DFT results

With RPBE//rev-vdW-DF2, we obtain for TiBr4* → TiBr3* + Br* on Si-terminated C54-TiSi2(111) with 10.3 Cl/nm² preadsorbed (1.36 nm² cell) (remark: the surface itself rearranges; the layer rearranges into a lower form than its reference; it may split as it lands; the layer has a lower arrangement that the search missed; the saddle has no imaginary mode on a rigid slab; counts from the reactant's rearranged layer; the top may be too high, as its layer is in a higher form than the reactant's; may include a further rebuilding of the surface; the reactant is unbound in this method, so this means little) an ETS − EIS, with the adsorbed reactant as initial state of 1.85 eV. With rev-vdW-DF2, we obtain for transfer of the cyclo-CCHCHCHCH ligand from the Ru adatom of Ru(cyclo-CCHCHCHCH)* to the Ru(10-15) surface (remark: this method missed its lab check) an ETS − EIS, with the adsorbed reactant as initial state of 0.90 eV. With optB88-vdW//rev-vdW-DF2, we obtain for the reaction MoH2* → MoH* + H* on Si-terminated Mo5Si3(110) (remark: the same calculation in rev-vdW-DF2 missed its lab check) an ETS − EIS, with the adsorbed reactant as initial state of 0.06 eV. With optB88-vdW//rev-vdW-DF2, we obtain for the reaction TaF2* → TaF* + F* on Si-terminated TaSi2(10-12) (remark: the same calculation in rev-vdW-DF2 missed its lab check) an ETS − EIS, with the adsorbed reactant as initial state of 0.19 eV. With r²SCAN+rVV10//rev-vdW-DF2, we obtain for CH2NH2(a) → CH2NH(a) + H(a) on the Co(0001) facet (remark: the same calculation in rev-vdW-DF2 missed its lab check) an ETS − EIS, with the adsorbed reactant as initial state of 1.01 eV. Calculations on dissociation of adsorbed CH3CH(CH3)OH into adsorbed CH3CH(CH3)O and an adsorbed H atom on Al-terminated γ-TiAl(110) with RPBE//rev-vdW-DF2 yield an ETS − EIS, with the adsorbed reactant as initial state of 0.57 eV and an apparent activation energy relative to the gas-phase reactant of 0.29 eV. Calculations on the reaction CHCC* → CCC* + H* on Si-terminated ZrSi2(021) (axes c < a < b) with r²SCAN+rVV10//rev-vdW-DF2 (remark: the same calculation in rev-vdW-DF2 missed its lab check) yield an ETS − EIS, with the adsorbed reactant as initial state of 1.49 eV. Calculations on the reaction C2H2* → CHC* + H* on Si-terminated CoSi2(111) with r²SCAN+rVV10//rev-vdW-DF2 (remark: the same calculation in rev-vdW-DF2 missed its lab check) yield an ETS − EIS, with the adsorbed reactant as initial state of 1.86 eV and an apparent activation energy relative to the gas-phase reactant of -0.97 eV. Calculations on Al(N(CH3)2)(CH3)2* → Al(CH3)2* + N(CH3)2* on the Al-terminated Al3Ta(110) surface with r²SCAN+rVV10//rev-vdW-DF2 (remark: the same calculation in rev-vdW-DF2 missed its lab check) yield an ETS − EIS, with the adsorbed reactant as initial state of 0.91 eV and an apparent activation energy relative to the gas-phase reactant of -1.29 eV. With RPBE//rev-vdW-DF2, we obtain for cyclo[C(CHCH)CHCHCHCH]* → cyclo[C(CCH)CHCHCHCH]* + H* on Mo(110) an ETS − EIS, with the adsorbed reactant as initial state of 0.63 eV. With optB88-vdW//rev-vdW-DF2, we obtain for H–N bond cleavage in adsorbed NH, leaving H* and N*, on NiAl(110) with mixed Al/Ni termination (remark: the same calculation in rev-vdW-DF2 missed its lab check) an ETS − EIS, with the adsorbed reactant as initial state of 1.82 eV. Calculations on the reaction COOH* → CO2* + H* on Al-terminated RuAl(100) with optB88-vdW//rev-vdW-DF2 (remark: the same calculation in rev-vdW-DF2 missed its lab check) yield an ETS − EIS, with the adsorbed reactant as initial state of 1.41 eV. With r²SCAN+rVV10//rev-vdW-DF2, we obtain for CH3NHC(a) → CH3NC(a) + H(a) on the Cu(111) facet (remark: the same calculation in rev-vdW-DF2 missed its lab check) an ETS − EIS, with the adsorbed reactant as initial state of 1.43 eV. Calculations on the dissociation of adsorbed CHNCC into adsorbed CCNC and H on the Al/Co-terminated CoAl(110) surface with RPBE//rev-vdW-DF2 (remark: the program warned about an electronic state) yield an ETS − EIS, with the adsorbed reactant as initial state of 0.52 eV. With r²SCAN+rVV10//rev-vdW-DF2, we obtain for the reaction Ir(CH3CH(CH2)CH3)(CO)3* → Ir(CH3C(CH2)CH3)(CO)3* + H* on Al/Ir-terminated IrAl(110) (remark: the same calculation in rev-vdW-DF2 missed its lab check; further bonds break past the saddle) an ETS − EIS, with the adsorbed reactant as initial state of 0.74 eV. Calculations on the reaction Rh(Cp)* → Rh* + (Cp)* on Rh(211) with optB88-vdW//rev-vdW-DF2 (remark: the same calculation in rev-vdW-DF2 missed its lab check) yield an ETS − EIS, with the adsorbed reactant as initial state of 0.43 eV. With rev-vdW-DF2, we obtain for the dissociation of adsorbed SiHI into adsorbed SiI and H on Ni/Si-terminated NiSi(010) (b < a < c setting) (remark: this method missed its lab check) an ETS − EIS, with the adsorbed reactant as initial state of 0.40 eV. With RPBE//rev-vdW-DF2, we obtain for WOI(a) → WI(a) + O(a) on the W(110) facet an ETS − EIS, with the adsorbed reactant as initial state of 1.06 eV. Calculations on *CH3NH → *CH3N + *H on theta-CuAl2(001) (Al-terminated) with optB88-vdW//rev-vdW-DF2 (remark: the same calculation in rev-vdW-DF2 missed its lab check) yield an ETS − EIS, with the adsorbed reactant as initial state of 1.12 eV. With RPBE//rev-vdW-DF2, we obtain for the reaction CH3C* → CH3* + C* on Ni(111) an ETS − EIS, with the adsorbed reactant as initial state of 2.12 eV. Calculations on the reaction CH3NCH2* → CH3NCH* + H* on N/Ti-terminated TiN(100) with rev-vdW-DF2 (remark: this method missed its lab check) yield an ETS − EIS, with the adsorbed reactant as initial state of 1.12 eV and an apparent activation energy relative to the gas-phase reactant of 0.07 eV. Calculations on CH2CH(a) → CH2C(a) + H(a) on the Si-terminated (110) face of Mo3Si with RPBE//rev-vdW-DF2 yield an ETS − EIS, with the adsorbed reactant as initial state of 0.74 eV. With r²SCAN+rVV10//rev-vdW-DF2, we obtain for the reaction CH3CH(CH3)O* → CH3C(CH3)O* + H* on Ir(111) (remark: the same calculation in rev-vdW-DF2 missed its lab check) an ETS − EIS, with the adsorbed reactant as initial state of 0.25 eV. Calculations on the dissociation of adsorbed CH3C(CH2)CH2 into adsorbed CH3C(CH)CH2 and H on the Al/Sc-terminated Al3Sc(111) surface with optB88-vdW//rev-vdW-DF2 (remark: the same calculation in rev-vdW-DF2 missed its lab check) yield an ETS − EIS, with the adsorbed reactant as initial state of 0.93 eV. Calculations on formation of cyclo[CCCHCHCH]* and H* from cyclo[CCHCHCHCH]* on the RhAl(110) facet with Al/Rh termination with rev-vdW-DF2 (remark: this method missed its lab check) yield an ETS − EIS, with the adsorbed reactant as initial state of 0.58 eV. With rev-vdW-DF2, we obtain for the reaction Ru(Me-amd)2* → Ru(CH3NC(CH3)NCH2)(Me-amd)* + H* on Ru/Si-terminated CsCl-type RuSi(110) (Me-amd: N,N'-dimethylacetamidinate) (remark: this method missed its lab check; the barrier may be far too high, as the path may not begin at the reactant's lowest pose) an ETS − EIS, with the adsorbed reactant as initial state of 1.35 eV. Calculations on the Cl loss step SiCl2N(C(CH3)(NCH3))(CH3)* → SiClN(C(CH3)(NCH3))(CH3)* + Cl* on the Si-terminated RhSi(011) slab (MnP prototype, cell axes b < a < c) with RPBE//rev-vdW-DF2 yield an ETS − EIS, with the adsorbed reactant as initial state of 0.08 eV. Calculations on the reaction Ni(iPr-amd)2* → Ni(CH3CH(CH3)NC(CH2)NCH(CH3)CH3)(iPr-amd)* + H* on Si-terminated NiSi2(111) (iPr-amd: N,N'-diisopropylacetamidinate) with rev-vdW-DF2 (remark: this method missed its lab check) yield an ETS − EIS, with the adsorbed reactant as initial state of 1.93 eV and an apparent activation energy relative to the gas-phase reactant of -1.21 eV.